Computed values

According to r2SCAN+rVV10//rev-vdW-DF2, the reaction CH3CH(CH3)OH* → CH3CH(CH3)O* + H* on Ir(111) precovered with 1.9 (EtCp) per nm² (1.61 nm² cell) (remark: the same calculation in rev-vdW-DF2 missed its lab check on clean surfaces' barriers; it binds differently on the clean surface; the clean surface's cell may differ in width) has a ΔEa,app (covered − clean), with gas-phase reference states of 0.02 eV.